According to r2SCAN+rVV10, the reaction MoCp2H2 → C10H11Mo* + H* (by C-H scission; MoCp2H2 = bis(cyclopentadienyl)dihydridomolybdenum) at a full inhibitor layer of aniline (bound by aniline → C6H6N* + ½ H2; 2.7 per nm²) on clean W(110) (surface cell area 1.48 nm²) (remark: an unconfirmed saddle; the inhibitors move aside, over an unknown barrier) has a Bader net atomic charge of the reacting C at the saddle point of -0.31 e and a Bader net atomic charge of the reacting H at the saddle point of -0.08 e.
At the optB88-vdW//r2SCAN+rVV10 level, the reaction HfCp(OMe)3 → Hf(C5H5)(OMe)2* + OMe* (HfCp(OMe)3 = (cyclopentadienyl)trimethoxohafnium) at a full inhibitor layer of acetic acid (bound by AcOH → C2H3O2* + ½ H2; 6.7 per nm²) on clean Cu(111) (surface cell area 1.48 nm²) (remark: not checked against measurements; an unconfirmed saddle; the inhibitors move aside, over an unknown barrier) shows a transition-state energy relative to the separated reactants of 1.52 eV, an E_TS − E_IS, with the adsorbed state as initial state (IS) of 2.14 eV and a ΔE‡ shift of the TS level by the inhibitor (inhibited − uninhibited, best site on each) of 1.88 eV.
According to ωB97M-V//r2SCAN+rVV10, the reaction O-H* + HfCl4 → O-HfCl3* + HCl at a full inhibitor layer of 1,2-ethanedithiol (bound by ethanedithiol + OH* → C2H5S2* + H2O; 3.3 per nm²) on a-HfO2 (6.7 OH/nm²) (surface cell area 1.19 nm²) (remark: not checked against measurements; one patch of a glass that a learned potential made) has a final-state energy with products adsorbed, relative to reactants at infinite separation of -1.29 eV.
According to transition-state theory on r2SCAN+rVV10, the reaction Hf(OtBu)4 → Hf(OtBu)3* + OtBu* (Hf(OtBu)4 = tetrakis(tert-butoxo)hafnium) on (0001) face of ruthenium with atomic oxygen adsorbed in one of every four hcp hollows (2×2 periodicity) (A = 1.76 nm², P = 10 Pa) (remark: this method missed its lab check on sticking probabilities; includes a rearrangement of the surface; the saddle covers only part of the step; the saddle may be that of another motion) has an Arrhenius activation energy referenced to the adsorbed state at 250 °C of 0.33 eV, a lg(A/s⁻¹) for the forward reaction of the adsorbed reactant, T = 250 °C of 13.7, a log10 of the rate constant from the adsorbed state in s⁻¹ at 250 °C of 10.6 and a log10 of the site-normalized forward reaction rate in s⁻¹ at 250 °C, treating the reaction as irreversible of 4.0.
At the transition-state theory on optB88-vdW//r2SCAN+rVV10 level, the reaction O-H* + Ni(dmap)2 → O-Ni(dmap)* + Hdmap (Ni(dmap)2 = bis(1-dimethylamino-2-propoxo)nickel) on amorphous SiO2 with 4.1 OH per nm² (1.45 nm² cell, gas at 10 Pa) (remark: r2SCAN+rVV10 missed its lab check on sticking probabilities; a spin crossing wasn't calculated; a structure isn't fully relaxed; an unconfirmed saddle; its electronic state is in doubt; one patch of a glass that a learned potential made; the path was followed in a higher electronic state; the slab has a lower form; with estimated vibrations) shows a log10(r_net / s⁻¹) per site at 150 °C, competing reactions neglected of -3.7, a log10(r_net / s⁻¹) per site at 250 °C, competing reactions neglected of 0.9, a log10(r_net / s⁻¹) per site at 350 °C, competing reactions neglected of 3.7 and a log10(r_net / s⁻¹) per site at 450 °C, competing reactions neglected of 4.1.
According to r2SCAN+rVV10, tetrakis(dimethylamido)hafnium adsorbed on a full inhibitor layer of benzoic acid (bound by PhCOOH + NH2* → C7H5O2* + NH3; 4.3 per nm²), less one molecule per cell, on a-Si3N4 with an areal density of 4.3 per nm² for NH2 and 4.3 per nm² for NH (surface cell area 1.16 nm²) (remark: not checked against measurements; one patch of a glass that a learned potential made; the slab has a lower form) has an adsorption energy for molecular (undissociated) adsorption, negative if favourable of -0.72 eV.
At the transition-state theory on optB88-vdW//r2SCAN+rVV10 level, the reaction O-H* + MoO2Cl2 → O-MoO2Cl* + HCl on OH/H-terminated Si0.5Ge0.5(100) (Si-OH and Ge-H on every dimer, alternating from side to side along the row) (A = 1.22 nm², P = 10 Pa) (remark: r2SCAN+rVV10 missed its lab check on sticking probabilities; a lower, reacted state exists; one random arrangement of the alloy) shows an Arrhenius activation energy referenced to the adsorbed state at 250 °C of 0.48 eV, a log10 of the rate constant from the adsorbed state in s⁻¹ at 250 °C of 8.0, a log10(k_rev/s⁻¹) at 250 °C of 9.5 and a log10 of the reaction probability per impingement at T = 250 °C of -1.8.
At the RPBE//r2SCAN+rVV10 level, the reaction C5H14NSi* + H2O → SiMe3(NMe2) + OH* at a full inhibitor layer of (dimethylamino)trimethylsilane (bound by SiMe3(NMe2) → SiC5H14N* + ½ H2; 2.0 per nm²) on clean Co(0001) (surface cell area 1.47 nm²) (remark: r2SCAN+rVV10 missed its lab check on layers' densities and losses) shows an E_TS − E_IS, with the adsorbed state as initial state (IS) of 1.10 eV, a transition-state energy relative to the separated reactants of 1.11 eV, a largest barrier from a minimum on the path itself of 0.88 eV, a final-state energy with products adsorbed, relative to reactants at infinite separation of -0.70 eV, an overall energy change of reaction from isolated reactants to isolated products of -1.42 eV and a product desorption energy of -0.73 eV.
At the transition-state theory on rev-vdW-DF2//r2SCAN+rVV10 level, Mo(CO)6 adsorbed on a full inhibitor layer of 1-hexyne (bound by BuCCH → C6H9* + ½ H2; 5.6 per nm²), less one molecule per cell, on clean TiN(100) surface (surface cell area 1.78 nm²) (remark: not checked against measurements; with estimated vibrations) shows an activation energy of non-dissociative desorption at 250 °C (Arrhenius) of 0.39 eV, a log10(k_des/s⁻¹) for molecular desorption at 150 °C of 11.7 and a log10(k_des/s⁻¹) for molecular desorption at 250 °C of 12.6.
According to transition-state theory on ωB97M-V//r2SCAN+rVV10, the reaction O-H* + Ru(C6H6)(chd) → O-Ru(C6H6)(chd·H)* (Ru(C6H6)(chd) = (benzene)(1,3-cyclohexadiene)ruthenium) on a-Al2O3 (7.2 OH/nm²) (A = 1.11 nm², P = 10 Pa) (remark: r2SCAN+rVV10 missed its lab check on sticking probabilities; a lower path may exist; includes a surface proton's move; one patch of a glass that a learned potential made; other bonds change too; the product can fall back, so it assumes a further step that takes 1 s; the slab has a lower form) has a log10(r_net / s⁻¹) per site at 150 °C, competing reactions neglected of -2.4, a log10(r_net / s⁻¹) per site at 250 °C, competing reactions neglected of -4.9, a log10(r_net / s⁻¹) per site at 350 °C, competing reactions neglected of -6.6 and a log10(r_net / s⁻¹) per site at 450 °C, competing reactions neglected of -7.8.
At the transition-state theory on r2SCAN+rVV10 level, tetraisopropoxohafnium adsorbed on bare Pt(111) (1.67 nm² cell) (remark: its electronic state is in doubt) shows an activation energy of non-dissociative desorption at 250 °C (Arrhenius) of 3.03 eV, a log10 of the attempt frequency for molecular desorption in s⁻¹ at 250 °C of 21.7, a log10(k_des/s⁻¹) for molecular desorption at 150 °C of -14.4, a log10(k_des/s⁻¹) for molecular desorption at 250 °C of -7.5, a log10(k_des/s⁻¹) for molecular desorption at 350 °C of -2.8 and a log10(k_des/s⁻¹) for molecular desorption at 450 °C of 0.5.
At the transition-state theory on r2SCAN+rVV10 level, the reaction Mo(NtBu)2(NMe2)2 → C12H29MoN4* + H* (by C-H scission; Mo(NtBu)2(NMe2)2 = bis(tert-butylimido)bis(dimethylamido)molybdenum) on amorphous-like RuO2 layer on Ru(0001) with 3.8 surface OH per nm² (modelling Ru's native oxide) (A = 1.57 nm², P = 10 Pa) (remark: this method missed its lab check on sticking probabilities; includes a change of the surface's moments; one patch of a glass that a learned potential made; with estimated vibrations) shows a lg(A/s⁻¹) for the forward reaction of the adsorbed reactant, T = 250 °C of 12.8 and a log10 of the rate constant from the adsorbed state in s⁻¹ at 250 °C of 2.8.